{"formula": "orthorhombic SnTiV2", "sg": "Ama2", "xc": "r2SCAN", "density [g/cm³]": 6.993, "mean distance to the nearest neighbour [Å]": 2.580, "lattice constant a [Å]": 5.038, "lattice constant b [Å]": 6.944, "lattice constant c [Å]": 7.288, "mean distance from the V site to its 14 nearest neighbours [Å]": 2.925}